ScAlN2 (#166), +1% uniaxial deformation along [11-20] by PET-OMat-S (machine-learned potential) => softest optical mode frequency at q = 0 (negative if unstable) 200.6 cm^-1
MgZnPI (#156), +1.6% isotropic strain within the (0001) plane by AM05 => softest optical mode frequency at q = 0 (negative if unstable) 54.99 cm^-1
LiCoOSe (#160), pressurized to 4.5 GPa by DFT (PBEsol) => softest optical mode frequency at q = 0 (negative if unstable) 198.7 cm^-1
ZrGa2-type TiAl2, -2.4% uniaxial deformation along [100] by DFT (PBE) => softest optical mode frequency at q = 0 (negative if unstable) 219.3 cm^-1
NaSeH (#57) by SevenNet-l3i5 (machine-learned potential) => softest optical mode frequency at q = 0 (negative if unstable) -94.31 cm^-1
NbNO (#109), pressurized to 16 GPa by DFT (PBE) => softest optical mode frequency at q = 0 (negative if unstable) 84.46 cm^-1, average electronic part of the relative permittivity 9.202, static refractive index n(0) averaged over directions 3.034
Zn2NCl (#156), under biaxial strain of +2% in the (0001) plane, other dimensions fixed by PBE+D3(BJ) => softest optical mode frequency at q = 0 (negative if unstable) 70.98 cm^-1
BaCaNb2O6 (Imm2) by MACE-MPA-0 (machine-learned potential) => softest optical mode frequency at q = 0 (negative if unstable) -55.24 cm^-1
CsCl-type TiRu, -1.6% isotropic strain within the (001) plane by PET-OMAD-S (machine-learned potential) => softest optical mode frequency at q = 0 (negative if unstable) 227.3 cm^-1
TiW5N6 (#162) by PET-OMat-S (machine-learned potential) => softest optical mode frequency at q = 0 (negative if unstable) 121.6 cm^-1
YLuGaN3 (#156) by PET-OMAD-S (machine-learned potential) => softest optical mode frequency at q = 0 (negative if unstable) 76.03 cm^-1
2H-aluminium nitride by r2SCAN+D3(BJ) => softest optical mode frequency at q = 0 (negative if unstable) 249.5 cm^-1, average electronic part of the relative permittivity 4.186, static refractive index n(0) averaged over directions 2.046, birefringence Δn (n_e − n_o) 0.047; vs experimental value: electronic permittivity = 4.6, refractive index = 2.2
Sn3Ge2Pb (#156) by PET-OMat-S (machine-learned potential) => softest optical mode frequency at q = 0 (negative if unstable) 22.25 cm^-1
CdZnSeTe (#156), +1.6% uniaxial deformation along [11-20] by SevenNet-0 (machine-learned potential) => softest optical mode frequency at q = 0 (negative if unstable) 40.15 cm^-1
CoCl2, sheet, +3.6% biaxial strain in its plane by DFT (PBE) => softest optical mode frequency at q = 0 (negative if unstable) 145.5 cm^-1
MgW (#65), under biaxial strain of -3% in the (010) plane, other dimensions fixed by PET-OMat-S (machine-learned potential) => softest optical mode frequency at q = 0 (negative if unstable) 110.9 cm^-1